HSE06 predicts that the (110) facet of La4 Mg3 Y1 in P4/mmm, #123 (10.9 Å thick) has a workfunction of 2.9 eV.